{"formula": "tetragonal yttrium platinum arsenide (YPt5As)", "sg": "P4/mmm", "xc": "GGA-PBEsol", "density of states within about 0.2 eV of the Fermi level [states/eV per atom]": 0.271, "shear modulus (Hill average) [GPa]": 66.98, "Young's modulus (Hill average) [GPa]": 180.7, "elastic constant C11 [GPa]": 274.1, "elastic constant C12 [GPa]": 183.5, "elastic constant C13 [GPa]": 146.6}
{"formula": "tetragonal hafnium tin antimonide (Hf2SnSb3)", "sg": "P-4m2", "xc": "TPSS", "density of states within about 0.2 eV of the Fermi level [states/eV per atom]": 0.369}
{"formula": "Ta2CuAl5", "sg": "P4/mmm", "xc": "mBEEF", "density of states within about 0.2 eV of the Fermi level [states/eV per atom]": 0.514}
{"formula": "ZrTiMoPd", "sg": "F-43m", "xc": "rev-vdW-DF2", "density of states within about 0.2 eV of the Fermi level [states/eV per atom]": 0.506, "mean Fermi velocity [10⁵ m/s]": 3.696}
{"formula": "rhombohedral BaCu2In intermetallic", "sg": "R-3m", "case": "in the unit cell of BaPt2In", "xc": "GGA-PBEsol", "density of states within about 0.2 eV of the Fermi level [states/eV per atom]": 0.601, "mean Fermi velocity [10⁵ m/s]": 4.935, "Drude plasma energy (mean over directions) [eV]": 4.726, "Drude plasma energy (in the basal plane) [eV]": 5.367, "resistivity times mean free path, ρλ (mean over directions) [10⁻¹⁶ Ω m²]": 14.54, "resistivity times mean free path, ρλ (in the basal plane) [10⁻¹⁶ Ω m²]": 12.32}
{"formula": "hexagonal silver aluminum boride (AgAl2B6)", "sg": "P6/mmm", "xc": "rSCAN", "density of states within about 0.2 eV of the Fermi level [states/eV per atom]": 0.171}
{"formula": "orthorhombic niobium boride (NbB2)", "sg": "Pmmn", "case": "in the unit cell of WB2", "xc": "GGA-PBEsol", "density of states within about 0.2 eV of the Fermi level [states/eV per atom]": 0.602, "Drude plasma energy (mean over directions) [eV]": 4.648, "resistivity times mean free path, ρλ (mean over directions) [10⁻¹⁶ Ω m²]": 9.190}
{"formula": "orthorhombic Ga4NAs3", "sg": "Pmm2", "case": "in the unit cell of Ga4NP3", "xc": "r2SCAN+SOC", "density of states within about 0.2 eV of the Fermi level [states/eV per atom]": 0.021}
{"formula": "monoclinic zinc platinum silicide (ZnPt2Si2)", "sg": "C2/m", "xc": "r²SCAN", "density of states within about 0.2 eV of the Fermi level [states/eV per atom]": 0.262, "Drude plasma energy (mean over directions) [eV]": 4.425, "resistivity times mean free path, ρλ (mean over directions) [10⁻¹⁶ Ω m²]": 18.04}
{"formula": "orthorhombic titanium iridium silicide (Ti2IrSi5)", "sg": "C222", "xc": "r²SCAN", "density of states within about 0.2 eV of the Fermi level [states/eV per atom]": 0.449}
{"formula": "trigonal yttrium nickel phosphide (YNi2P2)", "sg": "P-3m1", "xc": "r²SCAN", "density of states within about 0.2 eV of the Fermi level [states/eV per atom]": 0.696, "Drude plasma energy (mean over directions) [eV]": 4.749, "Drude plasma energy (in the basal plane) [eV]": 4.845, "Drude plasma energy (along c) [eV]": 4.552, "resistivity times mean free path, ρλ (mean over directions) [10⁻¹⁶ Ω m²]": 11.22, "resistivity times mean free path, ρλ (in the basal plane) [10⁻¹⁶ Ω m²]": 10.55}
{"formula": "Y5SbP4", "sg": "Immm", "case": "+6.75% shear strain between [010] and [001]", "xc": "DFT-LDA", "density of states within about 0.2 eV of the Fermi level [states/eV per atom]": 0.141}